Cu2Ge3O8(100) surface [No. 12], 9.6 Å slab by PBEsol (remark: not the ground state) => highest spin magnetic moment among all atomic sites 0.651 Bohr magnetons
rhombohedral NdOF by r²SCAN+SOC => highest spin magnetic moment among all atomic sites 2.666 Bohr magnetons, largest single-atom μ_orb (magnitude) 0.572 Bohr magnetons
MnAg3Se4 [No. 121] by HSE03 => highest spin magnetic moment among all atomic sites 3.842 Bohr magnetons
CsMnBr3(10-10) surface [No. 194], 19.6 Å slab by r2SCAN (remark: not the ground state) => highest spin magnetic moment among all atomic sites 4.599 Bohr magnetons
Ba3Fe2SnO9 [No. 164] by rMS-RPBEl => highest spin magnetic moment among all atomic sites 3.377 Bohr magnetons
NbOBrI2 [No. 5], neutral V_I defect (site 1 of 2), supercell of 30 atoms by HSE06+D3(BJ) (remark: doubtful: differences from other cells or methods may come from unequal k-meshes, smearings or other settings) => highest spin magnetic moment among all atomic sites 0.241 Bohr magnetons
CoNi3Cu2 [P4mm], (110) surface, 5.2 Å film by r²SCAN+rVV10 => highest spin magnetic moment among all atomic sites 2.095 Bohr magnetons
NiRe2O8 [P-3m1] by r²SCAN+rVV10 => highest spin magnetic moment among all atomic sites 1.707 Bohr magnetons
Ga2V2O7 [C2/m], (010) surface, 4.3 Å film by r2SCAN => highest spin magnetic moment among all atomic sites 0.828 Bohr magnetons
Cr5Te6Se2 [C2/m] by HISS => highest spin magnetic moment among all atomic sites 3.510 Bohr magnetons
Cs2OsCl5Br(100) surface [No. 107], 7.3 Å slab by HSE12s => highest spin magnetic moment among all atomic sites 1.464 Bohr magnetons
MnTe2 [No. 164], two-dimensional crystal, number of layers: 2 by HSEsol => highest spin magnetic moment among all atomic sites 4.015 Bohr magnetons